Calculated properties

Cd2Hg4STe5 [P3m1], neutral Te vacancy (site 3 of 5), 36-atom cell, from the pure elements / DFT-HSE06 (remark: doubtful: it includes the strain energy of another functional's geometry) / defect formation energy 2.61 eV
Pd3AuP8 [R-3, #148], neutral boron interstitial defect (B_i), 24-atom cell, from the pure elements / DFT-r2SCAN / defect formation energy 2.42 eV
CdHg2STe2 [C2, #5], neutral vacancy on the cadmium sublattice (V_Cd), 24-atom cell, from the pure elements / DFT-HSE06 (remark: doubtful: it includes the strain energy of another functional's geometry) / defect formation energy 2.95 eV
ordered LaHf0.5Zr0.5Pt [C2/c, #15], neutral neon interstitial defect (Ne_i), 24-atom cell, from the pure elements / PET-MAD-S 1.6 (machine-learned potential) / defect formation energy 1.77 eV